Calculated properties

Within PBE+D3, In₂S₃ (11-20) in R-3, no. 148 (9.7 Å thick layer) is found to have a VBM depth below vacuum of 6.34 eV.
Within DFT-PBE, phenacite-type Ge₃N₄ (0001) (4.6 Å thick layer) is found to have a VBM depth below vacuum of 6.03 eV.
Within BLYP, MgZn₄SSe₄ (11-20) in R3m, no. 160 (8.1 Å thick layer) is found to have a VBM depth below vacuum of 5.58 eV.
Within PBE+D3, a two-dimensional (2D) nanosheet of alpha-SnO (4 monolayers) is found to have a VBM depth below vacuum of 4.21 eV. Measurements on SnO (P4/nmm) find an ionisation energy of 4.65 eV (film, p-type, measured in air, photoelectron spectroscopy in air).
The (11-20) surface of TlIn2P3 in P3m1 (6.3 Å film) was studied in DFT-r2SCAN, where its VBM depth below vacuum equals 5.30 eV.
zincblende GaSb (110) in F-43m, no. 216 (17.3 Å thick layer) was studied in DFT-PBEsol, where its VBM depth below vacuum equals 4.47 eV. Experiment gives the (110) surface of GaSb (F-43m) an ionisation energy of 4.76 eV (single crystal, (110) face, photoelectric threshold).
The (100) surface of argutite (GeO₂) (4.5 Å thick layer) was studied in PBE+D3(BJ), where its VBM depth below vacuum equals 8.39 eV.
Within DFT-PBEsol, In₂GaP₃ (010) in Imm2, no. 44 (12.1 Å thick layer) is found to have a VBM depth below vacuum of 5.08 eV.
A two-dimensional (2D) nanosheet of GaTe in R3m, no. 160 (thickness 1 layer) was studied in r2SCAN+D3(BJ), where its VBM depth below vacuum equals 5.51 eV. When GaTe (C2/m) is measured, the ionisation energy is 4.95 eV.
A two-dimensional (2D) nanosheet of HfSn₃Se₃S₅ was studied in HSE06@PBE, where its VBM depth below vacuum equals 6.69 eV.
Within DFT-PBE, the (010) surface of Ba2BiTaO6 in C2/m (6.1 Å film) is found to have a VBM depth below vacuum of 5.20 eV.
Within r2SCAN+rVV10, a two-dimensional (2D) nanosheet of tetradymite (Bi₂Te₂S) in R-3m, no. 166 (2 monolayers) is found to have a VBM depth below vacuum of 5.44 eV.